Crystal; Space group; Theory; Result
Cu2NiWS6; P2/c; r²SCAN+rVV10; E_f -0.35 eV per atom
Hf3P4; Cmmm; r²SCAN+rVV10; volume per atom 19.9 Å³ per atom